Computed values

Pca2₁ Hf0.5Zr0.5O2 with 12.5% Al on cation sites, compensated by vacancies on 3.12% of O sites, clamped to the polar phase's (111) plane at 0% biaxial strain, in its own lowest orientation, one quasi-random Hf14Zr14Al4O62 cell / PBEsol (remark: not checked against measurements; the best-oriented polar phase is strongly distorted) / pseudocubic lattice parameter, shortest axis 4.988 Å / middle pseudocubic lattice parameter 5.031 Å / maximum pseudocubic lattice parameter 5.216 Å
clean Rh(111), band of the Rh-H stretch of RhH bonded to 9 Rh and Si (one mode per cell) at the reacting site before the step SiH2Cl* → SiH2* + Cl* (earlier: SiH2Cl2 dissociates at its bond to Cl), 1.0 nm² cell / r2SCAN+rVV10 (remark: such values missed their lab check in r2SCAN+rVV10) / ω_harm 1952 1/cm / anharmonic wavenumber ν̃_anh (Morse approximation) 1884 1/cm / harmonic band position after H → D exchange 1386 1/cm
amorphous InZnO_x (In/Zn = 2/1), O atom (bonded to 3 In; to 3 In and 1 Zn without the defect; 2.40 Å from the defect) at an O vacancy (charge +2; the missing O was bonded to 4 In; nearest metals In at 2.3 Å, In at 2.4 Å, In at 2.5 Å, In at 2.8 Å and Zn at 3.4 Å) / r2SCAN (remark: not checked against measurements; a learned potential made the glass; without the cell's charged background, about 0.2 eV higher per unit of positive charge; with the core hole its sign may differ) / ΔEB(O 1s, initial state) with respect to the pristine-film O average 0.05 eV / change in the atom's initial-state O 1s binding energy on introducing the defect 0.38 eV
Pt [Fm-3m], I–vacancy complex, I next to 12 Pt, including the vacancy's formation, I taken from HI with release of H2 / PBEsol on rescaled r2SCAN geometries (remark: not checked against measurements; run without spin, though r2SCAN would give the crystal moments) / E_sol (no ZPE) 2.09 eV / heat of solution with the ZPE correction calculated in r2SCAN 2.09 eV
amorphous GaZnO_x (Ga/Zn = 2/1), 12 non-hydroxyl O atoms (those within 4 Å of the defect) at interstitial H (charge +1; as a hydroxyl; nearest metals Ga at 2.4 Å, Ga at 2.5 Å, Zn at 2.5 Å, Ga at 2.6 Å and Ga at 3.4 Å) / r2SCAN (remark: not checked against measurements; a learned potential made the glass; includes a lasting rearrangement of the glass; without the cell's charged background, about 0.2 eV higher per unit of positive charge) / site-averaged initial-state O 1s CLBE shift relative to the same sites without the defect 0.00 eV
gaseous CoCp(py), name: (cyclopentadienyl)(pyridine)cobalt / ωB97M-V//ωB97X-D3(BJ) (remark: not checked against measurements) / ionization energy without geometry relaxation 5.43 eV / adiabatic ionization potential 5.44 eV
Si [Fd-3m], Al on Si's site at the perfect screw dislocation, Burgers vector 1/2⟨110⟩, line along ⟨110⟩, core structure: glide set, reconstructed with a double period, one defect per 15.4 Å of line / r2SCAN (remark: this method missed its lab check) / dislocation binding energy for a Fermi level 0.21 eV above the valence band maximum, positive if attractive 0.36 eV / dislocation binding energy for a Fermi level 0.57 eV above the valence band maximum, positive if attractive 0.36 eV
AlN [P63mc], ordered alloy with C substituting for 1 of 8 Al atoms, wurtzite structure, neutral Al7CN8 cell of symmetry Cm, in tension along [0001], other stresses relaxed / PBEsol (remark: the cell distorts with no load, and only one orientation of that was followed) / tensile Cauchy stress σ at a strain of 11.2% 28.8 GPa / tensile Cauchy stress σ at a strain of 11.8% 28.6 GPa / tensile Cauchy stress σ at a strain of 12.5% 27.2 GPa / tensile Cauchy stress σ at a strain of 15% 20.6 GPa
HfSi2 [Cmcm], (110) cleavage, C49 structure, axes c < a < b, cut between atomic planes 0.70 Å apart, with Si outermost on both sides / PBEsol on rescaled r2SCAN geometries (remark: not checked against measurements; may be of another magnetic state) / ideal work of separation W_sep to create two unrelaxed surfaces 4.40 J/m2 / maximum traction under rigid separation (estimated at the r2SCAN peak-traction opening) 27.3 GPa
loss of one H atom from adsorbed CHNH2 to the surface, forming CHNH* and H*, on Al-terminated Ni2Al3(10-11) / optB88-vdW//rev-vdW-DF2 (remark: not checked against measurements) / reaction energy for separately adsorbed reactants and products -0.89 eV
rutile (TiO2), vanadium-for-titanium substitution, charge 0, spin 1/2, about C2v symmetry, nucleus: Ti with 6 O at 1.90 to 2.01 Å, 2.92 Å from the atom with the most spin, mean of 2 alike / PBEsol on HSE06 geometries (remark: its structure isn't quite that of the measured centre) / N↑ − N↓ in the atom's Voronoi cell 0.026 electrons
gas-phase ligand-exchange reaction SiBr4 + Al(C2H5)3 → SiBr3CH2CH3 + Al(C2H5)2Br / transition-state theory with Eckart tunneling on ωB97M-V//ωB97X-D3(BJ) (remark: not checked against measurements) / base-10 logarithm of the limiting high-pressure rate constant k∞ in cm³ molecule⁻¹ s⁻¹ at 100 °C -26.9 / base-10 logarithm of the limiting high-pressure rate constant k∞ in cm³ molecule⁻¹ s⁻¹ at 200 °C -24.6 / base-10 logarithm of the limiting high-pressure rate constant k∞ in cm³ molecule⁻¹ s⁻¹ at 300 °C -23.0 / base-10 logarithm of the limiting high-pressure rate constant k∞ in cm³ molecule⁻¹ s⁻¹ at 400 °C -21.9